First-principles data

compound & space group & system & functional & remark & workfunction [eV] & lab value \\
\hline
Rh$_{3}$Si$_{2}$ & P$\bar{3}$m1 & (0001) facet, film 20.2 angstroms in thickness & PBEsol & - & 4.8 & - \\
FeNi$_{3}$ & Pmmn & (100) facet, film 4.1 angstroms in thickness & PBE & - & 4.9 & - \\
AuBe & P213 & (001) surface, 4.7 Å film & RPBE & - & 3.7 & - \\
ordered Ta$_{0.5}$Nb$_{0.5}$As$_{0.5}$P$_{0.5}$ & Imm2 & (100) facet, film 10.1 angstroms in thickness & LDA & - & 4.9 & - \\
W$_{2}$C & Pbcn & (010) facet, film 12.1 angstroms in thickness & PBE & - & 4.4 & W2C (phase not stated): work function 4.58 eV (thermionic emission) \\
TaSTe & R3m & sheet, 4 layers & r2SCAN+rVV10 & doubtful & 5.0 & - \\
ordered Ge$_{0.5}$Si$_{0.5}$C & R3m & (11$\bar{2}$0) facet, film 4.7 angstroms in thickness & PBE & - & 5.0 & - \\
ordered InSe$_{0.5}$S$_{0.5}$ & - & $\mathrm{Sb_{Se}}$ defect in a sheet, doped with 11.1% antimony & PBE & doubtful & 5.6 & - \\
PdPtSi$_{2}$ & Pmc2$_{1}$ & (010) facet, film 12.2 angstroms in thickness & PBE & - & 4.8 & - \\
In$_{4}$CuAg & I422 & (100) facet, film 10.1 angstroms in thickness & revPBE & - & 3.6 & - \\
NiVF & R3m & (11$\bar{2}$0) facet, film 6.6 angstroms in thickness & LDA & - & 4.3 & - \\
FeCo & R$\bar{3}$m & (11$\bar{2}$0) facet, film 6.3 angstroms in thickness & LDA & - & 3.9 & - \\
half-Heusler FeTaSb & - & (110) facet, film 18.9 angstroms in thickness & SCAN & doubtful & 4.2 & - \\
ZrGa2-type Al$_{2}$Ti & - & (010) facet, film 18.2 angstroms in thickness & r²SCAN & - & 4.3 & - \\
AuNa$_{2}$ & I4/mcm & (100) facet, film 7.4 angstroms in thickness & PBE & - & 2.5 & - \\
MoTiC & P3m1 & (11$\bar{2}$0) facet, film 7.5 angstroms in thickness & PBE & - & 3.5 & - \\
ordered FeS$_{0.5}$Se$_{0.5}$ & P4mm & ultrathin sheet, 2-layer-thick film & rev-vdW-DF2 & doubtful & 4.6 & - \\
L10 FeNi & - & (101) facet, film 8.2 angstroms in thickness & LDA & - & 5.0 & - \\
ordered Ta$_{0.25}$Nb$_{0.75}$O$_{2}$ & Cmmm & (010) facet, film 3.5 angstroms in thickness & LDA & - & 5.7 & - \\
Ni3Sb & Pmmn & (100) surface, 8.4 Å film & PBEsol & - & 4.8 & - \\
Al$_{4}$AgCo & R$\bar{3}$m & (11$\bar{2}$0) facet, film 4.1 angstroms in thickness & r²SCAN & - & 4.1 & - \\
C49-TiSi$_{2}$ & - & (001) facet, film 9.0 angstroms in thickness & LDA & - & 4.7 & TiSi2 (Fddd): work function 3.95 eV \\
FeB-type YPt & Pnma & (010) surface, 9.0 Å film & PBE & - & 3.6 & - \\
zinc-blende CoN & - & (110) facet, film 9.0 angstroms in thickness & PW91 & - & 5.1 & - \\